{"formula": "trigonal BaZnS2O8", "sg": "P-3, no. 147", "xc": "DFT-PBEsol", "hole mass (harmonic mean over directions) [m_e]": 1.761, "shear modulus (Hill average) [GPa]": 30.37, "Young's modulus (Hill average) [GPa]": 73.51, "elastic constant C11 [GPa]": 81.50, "elastic constant C12 [GPa]": 10.46}